Computed values

Task: estimate the vdW-DF-cx result for In2Ga3P5 (Cm) (-2.4% uniaxial strain along [010]).
Answer: computed smallest direct gap 1.113 eV
In the lab, Ga0.6In0.4P (alloy, F-43m) shows a band gap of 1.85 eV (approximate, 30-35 nm film made by In ion implantation into GaP(111) and annealing).

Q: What does HSEsol give for Mg₇S₅Se₂ (R3̄m)?
A: The computed smallest direct gap is 3.788 eV.

Q: What does evGW0@PBEsol give for LaAu2InO4 (C2/m)?
A: The computed smallest direct gap is 2.752 eV.

Q: What does vdW-DF give for Cd₂HgSe₃ (Imm2) (remark: doubtful: the gap is so narrow that the bands may be crossed or inverted)?
A: The computed smallest direct gap is 0.017 eV.

Q: What does hybrid DFT (HSE06) give for As₄GeS₈ (F4̄3m) (at 1.5 GPa)?
A: The computed smallest direct gap is 2.131 eV and the median energy of the optical transitions is 4.573 eV.

Task: estimate the DFT (PBEsol) result for Br₃I₃K₂S (Fmm2) (+1.6% biaxial strain in the (001) plane).
Answer: computed smallest direct gap 0.813 eV

Task: estimate the hybrid DFT (HSE06) result for Cd₃S₃TeZn (P3m1).
Answer: computed smallest direct gap 0.648 eV

Q: What does DFT (LDA) give for C₄H₂N₁₀O₇ (Pc) (at 1.5 GPa)?
A: The computed smallest direct gap is 2.109 eV.